| Crystal | Space group | Case | Functional | Result |
|---|---|---|---|---|
| cubic La₂Nb₂O₇ (lanthanum niobium oxide) | Fd3̄m | u: 2.7, j: 0.48, double counting: following, bands: r2scan, kelvin: 600 | r2SCAN+DMFT at 600 K with U = 2.7 eV and J = 0.48 eV | magnetic ions' share of the states at the poorer edge of the gap by DMFT, taken as 0 if there is no gap or a wide band sets it 0.00 % |
| triclinic Cu₅BO₃Se | P1 | - | r2SCAN+rVV10 | formation energy -0.86 eV/atom |